Calculated properties

compound, symmetry, theory, result
HgZnCd4S3Te3, #8, HSE06, average distance from Hg to its 4 nearest neighbors 2.693 Å; average distance from Zn to its 4 nearest neighbors 2.512 Å
HgZn2MgSTe3, #38, GGA-PBEsol, average distance from Hg to its 4 nearest neighbors 2.738 Å
Hg3CdBeS5, #1, HSE06, average distance from Hg to its 4 nearest neighbors 2.564 Å
Zn3HgSSeTe2, Fmm2, r²SCAN, average distance from Hg to its 4 nearest neighbors 2.720 Å
Cd5HgS3Se3, Cm, r²SCAN, average distance from Hg to its 4 nearest neighbors 2.619 Å; average distance from Cd to its 4 nearest neighbors 2.605 Å
Hg3CdGe2Te8, #5, HSE06, average distance from Hg to its 4 nearest neighbors 2.844 Å; average distance from Cd to its 4 nearest neighbors 2.846 Å
HgZnCd4S6, #8, r²SCAN, average distance from Hg to its 4 nearest neighbors 2.562 Å; average distance from Zn to its 4 nearest neighbors 2.356 Å
Hg5CdS2Se4, #1, r²SCAN, average distance from Hg to its 4 nearest neighbors 2.647 Å
Hg2Zn2Cd2S3Se3, #8, r²SCAN, average distance from Hg to its 4 nearest neighbors 2.594 Å; average distance from Zn to its 4 nearest neighbors 2.442 Å
HgCdZn2As8, #21, r²SCAN, average distance from Hg to its 4 nearest neighbors 2.753 Å
Zn6Hg3CdS10, #6, GGA-PBEsol, average distance from Hg to its 4 nearest neighbors 2.509 Å; average distance from Cd to its 4 nearest neighbors 2.489 Å
Cu2Cd3HgGa2Se8, C2, r²SCAN, average distance from Hg to its 4 nearest neighbors 2.669 Å; average distance from Cd to its 4 nearest neighbors 2.646 Å